Calculated properties

- silicon (Si), (As$_{\mathrm{Si}}$ + F$_{\mathrm{i}}$) complex, total spin moment of 0 μB in the +2 charge state and 1 μB in the +1 charge state: DFT-HSE06 (remark: one charge is never the lowest (negative U); the pair isn't bound at some charges; such barriers missed their lab check, and real ones can be far lower) ΔE$_{b}$ for hole capture, q = +1 (classical, from potential energy curves along the configuration coordinate) 0.13 eV
- aluminum nitride (AlN), (Hf$_{\mathrm{Al}}$ + H$_{\mathrm{i}}$) complex, lowest formation energy configuration for each q: DD-r2SCAN (remark: not checked against measurements) min eig(P$_{ij}$), elastic dipole tensor, q = -1, E$_{F}$ − E$_{VBM}$ = 0 (positive for expansion) 14.1 eV, elastic dipole tensor, middle principal component, q = -1, E$_{F}$ at VBM, positive if the defect expands the lattice 19.7 eV, largest principal value of the elastic dipole tensor in charge state -1 with the Fermi level at the VBM (positive for lattice expansion) 21.5 eV
- Ti2CN (I41/amd), B trapped at a vacancy of Ti, B next to 1 N and 2 C, including the vacancy's formation, B taken from α-rhombohedral B, removed Ti referred to the pure element: r2SCAN+rVV10 on rescaled r2SCAN geometries (remark: not checked against measurements) solution energy without ZPE correction 5.12 eV
- clean NiAl(110) slab, Cl atom (bonded to Ta, and to Al of the surface; one of 4 alike) of intact adsorbed TaCl5, adsorbate coverage of 1.08 per nm²: r2SCAN ΔSCF on r2SCAN+rVV10 geometries (remark: not checked against measurements) ΔE$_{B}$(Cl 2p3/2) + Φ(adsorbate-free surface), relative to the average over 5 Cl bonded to Ta in gaseous TaCl$_{5}$ -2.21 eV, initial-state part of the Cl 2p3/2 shift (relative to Cl bonded to Ta in gaseous TaCl5, a mean over 5 such atoms, after adding the adsorbate-free surface's work function) 0.10 eV, final-state (screening) part of the Cl 2p3/2 shift (relative to Cl bonded to Ta in gaseous TaCl5, a mean over 5 such atoms, after adding the adsorbate-free surface's work function) -2.31 eV
- BaF$_{2}$ (111) surface, reaction Ba* + F* + Si(CH3)3(OCH3)(g) → Ba(OCH3)* + SiF(CH3)3(g) at a top Ba atom (originally bonded to 7 F), A = 1.48 nm² per surface cell: rev-vdW-DF2//r2SCAN+rVV10 (remark: not checked against measurements) ΔE$_{uptake}$ of the ligand 0.36 eV
- diffusion of the pair of substitutional W and a vacancy on Ti sites along the (131) twin boundary in C54 TiSi2, a, b, c in order of increasing length: RPBE (remark: not checked against measurements) ΔE$_{seg}$ (reference: same defect in bulk TiSi$_{2}$, negative = segregation favored) -1.01 eV
- wurtzite GaN (P63mc), Cd on Ga's site next to a vacancy of Ga, net spin 0 μB at charge 0 and 1 μB at charge -1, in a metastable form at charge -1: DFT-HSE06 (remark: the same atoms are lower as another defect; such barriers missed their lab check, and real ones can be far lower) height of the crossing point above the initial-state minimum in the configuration coordinate diagram, electron capture at q = 0 0.04 eV, electron capture barrier from Marcus theory (initial charge state 0) 0.03 eV, Marcus barrier height for hole trapping at the defect with charge -1 0.20 eV
- amorphous In-Zn oxide (In:Zn = 5:1), In atom (bonded to 5 O at 2.05 to 2.19 Å), defect-free, quenched sample 7: HSE06 on r2SCAN geometries (remark: such values missed their lab check, which had only other elements; a learned potential made the glass; the sign means little, as η is near 1) QCC C_Q for In-115 174 MHz
- OH-terminated α-cristobalite SiO$_{2}$(101) with 4.9 single Si-OH groups per nm², band of the O-H stretch of weakly hydrogen-bonded OH bonded to Si (the higher in wavenumber of 2 such; 2 modes per cell) at the reacting site before the step Hf-O-H* + ZrCl4 → Hf-O-ZrCl3* + HCl (earlier: HfCl4 binds at O-H and loses Cl as HCl, then H2O replaces the grafted group's Cl with OH, releasing HCl (three times)), A$_{cell}$ = 1.6 nm²: r2SCAN+rVV10 (remark: such values missed their lab check in r2SCAN+rVV10) intensity-weighted ⟨ν̃_harm⟩ 3762 1/cm, harmonic frequency with H replaced by D 2740 1/cm
- hydroxylated monoclinic ZrO2(-111), with 4.5 bridging OH per nm², surface O atom (bonded to H and Zr, and to P of the adsorbate; 0.5 Å above the adsorbate-free surface's top heavy atom) beside reacted PCl3 (split into ClP (on O) and 2 × Cl (on Zr)), coverage 0.75 per nm²: r2SCAN+rVV10 (remark: other products may be lower) r(O-H) 0.96 Å, r(O-Zr) 2.35 Å, O(surface)-P(adsorbate) bond distance 1.74 Å
- α-alumina, (Mg$_{\mathrm{Al}}$ + Zn$_{\mathrm{Al}}$) complex, charge +1, spin 3/2, about C1 symmetry, nucleus: O with 2 Al at 1.85 to 1.93 Å, 1 Mg at 1.95 Å and 1 Zn at 1.98 Å, 4.2 Å from the atom with the most spin: DD-PBE0 on HSE06 geometries ¹⁷O A$_{iso}$ -14.6 MHz, anisotropic part b of the ¹⁷O hyperfine interaction (A∥ = a$_{iso}$ + 2b) -18.3 MHz, eQV_zz/h at the ¹⁷O nucleus -6.97 MHz, ∫(ρ↑ − ρ↓) dV over the atom's Voronoi cell 0.364 electrons
- reaction Rh(C2H4)2(Cp)* → Rh(cyclo[CCHCHCHCH])(C2H4)2* + H* on Rh(111) precovered with 7.6 CO per nm², lateral cell area: 1.57 nm²: harmonic transition-state theory on RPBE//rev-vdW-DF2 (remark: may be too fast, as any rise to the separated fragments isn't counted; the reactant is unbound in this method, so this means little) log10 of the forward rate constant in s⁻¹ at 200 °C 5.7, log10 of the forward rate constant in s⁻¹ at 300 °C 7.0, log10 of the forward rate constant in s⁻¹ at 400 °C 8.0
- gaseous TeCl(OSiMe3), name: chloro(trimethylsiloxo)tellurium: ωB97M-V//ωB97X-D3(BJ) proportion of Te 5p character in the vertically ionised molecular orbital 80 %, proportion of Cl 3p character in the vertically ionised molecular orbital 10 %, proportion of O 2p character in the vertically ionised molecular orbital 8 %, r$_{rms}$ (ionized orbital, vertical ionization) 1.8 Å
- Zn4SeS3 (P-43m), interstitial Pd, an ordered alloy: r2SCAN with HSE06 band edges (remark: a lower state may be missing) lowest stable charge state 0.00 e
- 4H-SiC(000$\bar{1}$) with a full H monolayer on the surface C atoms, after 3.1 nm⁻² of the H have been replaced by I, A = 0.98 nm² per surface cell: r2SCAN+rVV10 (remark: on the hexagonally stacked one of this polytype's two terraces; this method missed its lab check on level shifts) valence-band maximum (VBM) of the upper half-slab on the absolute vacuum scale -5.18 eV, LUMO energy of the top half of the slab with respect to the vacuum level -2.45 eV
- polar orthorhombic (Pca21) ZrO2 with Sc on 12.5% of the cation sites and compensating vacancies on 3.12% of the O sites, clamped to the polar phase's (001) plane at 0% biaxial strain, in its own lowest orientation, one quasi-random Zr28Sc4O62 cell: HSE06 on r2SCAN+rVV10 geometries (remark: not checked against measurements) HOMO offset relative to the polar Pca2_1 film, with levels aligned at the anions 0.00 eV, CBO with respect to the polar Pca21 film, aligned at the anions 0.00 eV
- gas-phase dissociation CrCp(CO)2(NO) → Cr(CO)2(NO) + Cp: r2SCAN-D4//ωB97X-D3(BJ) (remark: not checked against measurements; the double hybrid and the other functionals disagree) bond dissociation energy D_0 4.81 eV
- adsorbate-free Mo (110) facet, C atom (bonded to 3 H and C; C-C 1.51 Å; one of 3 alike) of intact adsorbed Hf(OEt)4, adsorbate coverage of 0.65 per nm²: RPBE ΔSCF on r2SCAN+rVV10 geometries (remark: its lab check passed, but had no case like this; a charge-transfer final state, so the main line may lie higher) C 1s BE (vs. E$_{F}$, one-point calibration to experiment) 285.42 eV
- β-Si$_{3}$N$_{4}$(0001) (NH$_{2}$: 6.0 nm⁻², NH: 6.0 nm⁻²), band of the antisymmetric C-H stretch of CH2 bonded to two C (one mode per cell) at the reacting site after the step N-H* + Ru(EtCp)(dmpd) → N-Ru(EtCp)* + Hdmpd (dmpd = 2,4-dimethylpentadienyl), A$_{cell}$ = 1.5 nm²: DFT-PBEsol (remark: the product may have lower forms) mean bond distance of the stretching bonds 1.107 Å
- Ru(0001) with one fcc-bound H atom per top-layer Ru atom, O atom (in a molecule with no bond to the surface; bonded to C and Al) of intact adsorbed AlMe2(OiPr), adsorbate coverage of 0.99 per nm²: PBEsol ΔSCF on r2SCAN+rVV10 geometries (remark: not checked against measurements; at best metastable, as a reacted form is lower) core-level O 1s binding-energy shift (relative to O bonded to C and Al in gaseous AlMe2(OiPr), after adding the adsorbate-free surface's work function) -1.42 eV
- bare MgO(100), band of the C-H stretch of CH3 bonded to N (the 3rd highest in wavenumber of 3 such; 2 modes per cell) at the reacting site after the step SiMe3(NMe2) → SiMe3* + NMe2*, 1.4 nm² cell: r2SCAN+rVV10 (remark: such values missed their lab check in r2SCAN+rVV10; the product may have lower forms) harmonic wavenumber of the lowest mode in the band 2678 1/cm, maximum harmonic wavenumber among the band's modes 2692 1/cm
- gaseous BMe2(O2CH), name: (formato)dimethylborane: G0W0@ωB97X-D3(BJ)//ωB97X-D3(BJ) (remark: not checked against measurements) electron binding energy of occupied level 12, numbered downward from the highest with degenerate levels taken together 21.5 eV, electron binding energy of occupied level 13, numbered downward from the highest with degenerate levels taken together 22.1 eV, electron binding energy of occupied level 14, numbered downward from the highest with degenerate levels taken together 23.1 eV, electron binding energy of occupied level 15, numbered downward from the highest with degenerate levels taken together 31.5 eV, electron binding energy of occupied level 16, numbered downward from the highest with degenerate levels taken together 35.3 eV
- 5-cation-layer free-standing R3 HfO$_{2}$(111) slab, a × b × c = 5.1 × 5.1 × 5.1 Å for indexing, each face covered with 1 HF per 44 Å² surface cell, faces identified by the polarization of the as-cut slab: LDA on r2SCAN+rVV10 geometries (remark: not checked against measurements; the film left that phase as it relaxed, and what it became depends on the search) surface excess energy per unit area relative to the parent crystal and gaseous HF at 0 K, averaged over both sides 0.248 J/m^2, energy with respect to the bulk monoclinic (P21/c) phase and isolated HF at 0 K 251.2 meV per cation
- AlH(CH3)2Cl adsorbed on Al-terminated Ni2Al3(10-11): rev-vdW-DF2 (remark: this method missed its lab check) formation energy relative to Al(s), CH$_{4}$(g), HCl(g) and H$_{2}$(g) -1.94 eV